{"compound": "bare Pt(111) facet", "system": "reaction TiCl3* → TiCl2* + Cl* (further dissociation; following TiCl4 → TiCl3* + Cl*; the grafted Ti is bonded to three Pt of the surface), 1.07 nm² supercell", "method": "r2SCAN+rVV10", "remark": "its electronic state is in doubt; the saddle covers only part of the step; the saddle may be that of another motion", "Ti-Cl distance at the transition state (a bond that the reaction breaks) [Å]": 4.24, "lower bound on the transition state's imaginary frequency [cm-1]": 39}